[r2SCAN] β-HfMo2O8 (C2/c), (001) surface, ending in O over O and O, from the bulk band edges: ionization potential = 8.4 eV
[r²SCAN+rVV10] monoclinic MgSnAsP (1 1 0) surface (Cc), half a layer of As termination above Mg, As and Sn, from the bulk band edges: ionization potential = 4.7 eV
[HSE06] orthorhombic lithium neodymium titanium oxide (LiNdTi2O6) (Pmc2_1), (1 0 0) face, half a layer of LiO termination above O, from the bulk band edges (remark: 4f levels left out): ionization potential = 8.3 eV
[r2SCAN] ZnAl4O7 (C2/c), (201) surface, ending in Al over O, Al and 2 O, from the bulk band edges: ionization potential = 7.6 eV
[r2SCAN] Y6MnGe2S14 (P3), (10-10) surface, ending in S over S and Y, from the bulk band edges: ionization potential = 5.6 eV
[r2SCAN] calcite CaCO3 (R-3c), (0001) surface, ending in half a plane of Ca over CO3, from the bulk band edges: ionization potential = 5.8 eV
[r2SCAN] orthorhombic strontium titanium oxide (SrTi2O5) (Cmcm), (0 0 1) face, half a layer of SrO termination above O, from the bulk band edges: ionization potential = 4.9 eV
[r²SCAN+rVV10] tetragonal Mg4TeSe2S (1 0 0) surface (P-4m2), Mg2TeS termination above Mg2Se2, from the bulk band edges: ionization potential = 5.9 eV
[r2SCAN] CaZr4(PO4)6 (R-3), (0001) surface, ending in Zr over 3 O, from the bulk band edges: ionization potential = 7.7 eV
[r2SCAN] orthorhombic strontium lead oxide (Sr2PbO4) (Pbam), (1 1 1) face, 2 O termination above Sr, from the bulk band edges: ionization potential = 4.8 eV
[HSE06] triclinic C18H20Cu2I2N2O4S2 (1 0 -1) surface (P-1), OH (out of O2H) termination above O (out of O2H) and H, from the bulk band edges: ionization potential = 5.6 eV
[HSE06] Cu2CdSiTeS3 (Cm), (110) surface, ending in half a plane of Cd over Te, from the bulk band edges: ionization potential = 5.0 eV